First-principles data

formula; space group; system; method; remark; result; observed
tetragonal Al1 Ta3; P4/mmm; constrained to the V₃Al lattice; r²SCAN; -; "electronic DOS in a window of about ±0.2 eV centered on the Fermi energy 0.447 states/eV per atom; Fermi velocity averaged over the Fermi surface 5.338 10⁵ m/s; Voigt–Reuss–Hill shear modulus 132.6 GPa; Young's modulus (Voigt–Reuss–Hill average) 359.1 GPa; C11 557.2 GPa; C12 372.3 GPa"; -
tetragonal Al1 Ca1 In2 Mn1; P4/mmm; -; optB86b-vdW+U; "not the ground state; doubtful"; electronic DOS in a window of about ±0.2 eV centered on the Fermi energy 0.392 states/eV per atom; -
Pd4AuCuSn2; Pmmm; -3% biaxial strain in the (001) plane; r²SCAN; -; "electronic DOS in a window of about ±0.2 eV centered on the Fermi energy 0.490 states/eV per atom; strain energy per atom 16.54 meV per atom; direction-averaged in-plane stress σip (positive for tension) -5.980 GPa"; -
orthorhombic Ca2 Ga4 Na1; Immm; -; GGA-PBEsol; -; electronic DOS in a window of about ±0.2 eV centered on the Fermi energy 0.435 states/eV per atom; -
monoclinic Au1 Co1 Ir2 Y2; C2/m; -; HISS; -; "electronic DOS in a window of about ±0.2 eV centered on the Fermi energy 0.411 states/eV per atom; spin polarization near EF -18.37 %; highest spin magnetic moment among all atomic sites 2.060 μ_B"; -
orthorhombic ordered Cd₀.₅Zn₀.₅Se; Amm2; -; AM05; -; electronic DOS in a window of about ±0.2 eV centered on the Fermi energy 0.119 states/eV per atom; -
monoclinic Mg1 O4; P2/m; -; LDA; doubtful: a missing or small moment may come from starting with too little spin, or none; electronic DOS in a window of about ±0.2 eV centered on the Fermi energy 0.401 states/eV per atom; -
Mn4N; Pm-3m; +1.6% uniaxial strain along [111], other dimensions held; GGA-PBEsol; doubtful; "electronic DOS in a window of about ±0.2 eV centered on the Fermi energy 0.986 states/eV per atom; spin polarization near EF 58.55 %; highest spin magnetic moment among all atomic sites 3.119 μ_B; strain energy per atom 3.407 meV per atom; stress along the uniaxial loading direction (positive for tension) 6.636 GPa"; unstrained Mn4N (Pm-3m): ordered moment 3.7 μB (for Mn, 300 K, corner Mn site, neutron diffraction)
A15 Nb₃Ge; Pm3̄n; (111) biaxial strain, ε = -1.5%; MS2; doubtful: the cells may differ in a second way, such as a distortion that only some of them made, so their differences needn't come from the stated change; electronic DOS in a window of about ±0.2 eV centered on the Fermi energy 1.258 states/eV per atom; -
tetragonal Mg1 Mn4 S4 Te1; I4̄m2; -; GGA-PBEsol; -; "electronic DOS in a window of about ±0.2 eV centered on the Fermi energy 0.400 states/eV per atom; spin polarization near EF -38.53 %; highest spin magnetic moment among all atomic sites 4.236 μ_B"; -
hexagonal Al1 Bi1 Ru3 Y1; P6̄m2; -; AM05; -; "electronic DOS in a window of about ±0.2 eV centered on the Fermi energy 1.069 states/eV per atom; highest spin magnetic moment among all atomic sites 0.000 μ_B"; -
TiAl2; Pmmn; -1.5% biaxial strain in the (001) plane; r²SCAN; -; "electronic DOS in a window of about ±0.2 eV centered on the Fermi energy 0.656 states/eV per atom; strain energy per atom 4.968 meV per atom; direction-averaged in-plane stress σip (positive for tension) -3.107 GPa"; -